formula; system; method; remark; E_seg relative to the film center (negative favors segregation) [eV per N]
freestanding (101)-oriented tetragonal Hf₀.₅Zr₀.₅O₂ (P42/nmc) thin film with a thickness of 6 cation layers; indexed on a 3.6 × 3.6 × 5.2 Å cell, Hf and Zr in alternate planes, bare, doped with 1 N for O and 1 F for O per 45 Å² cell, dopants in the second cation layer; PBEsol on r2SCAN+rVV10 geometries; "the same calculation in r2SCAN+rVV10 missed its lab check; the doped film is only metastable; the doped film is only metastable with the dopants in the middle"; -0.326
a free-standing (111) film of 6 cation layers cut from monoclinic (P21/c) ZrO2; bare, doped with 2 N for O and 1 O vacancy per 49 Å² cell, dopants in the outermost cation layer; PBEsol on r2SCAN+rVV10 geometries; the same calculation in r2SCAN+rVV10 missed its lab check; -0.506